DFT results

Within HSEsol, Nb5Fe in P4/mmm is found to have a density of states within about 0.4 eV of the Fermi level of 0.814 states/eV per atom, a spin polarisation near the Fermi level of 7.82 % and a largest spin moment on one atom of 2.678 μB.